DFT results

According to HSE06 hybrid DFT, a regular As-As bond near the Al₂O₃/As-terminated In₀.₅Ga₀.₅As(001) interface (1.2 Å into the In0.5Ga0.5As from interface 1, the upper As-terminated (001) face of In0.5Ga0.5As against Al2O3, total charge 0, reaction: among the atoms of As-As + NH3, a step that breaks As-Al, O-Al and N-H and forms As-H) (remark: one path at one site in one model; the products have a lower arrangement; not checked against measurements) has an energy of the final state with respect to the neutral site plus free NH₃ of 0.22 eV.